Simulation summary

Within DFT-HSE06, InCoMn [I4mm, no. 107] is found to have a magnetic moment per atom of 1.9 μ_B/atom.